compound; symmetry; method; remark; highest zone-center phonon frequency [cm-1]
B19 MoIr; Pmma; vdW-DF2; without LO-TO splitting; 196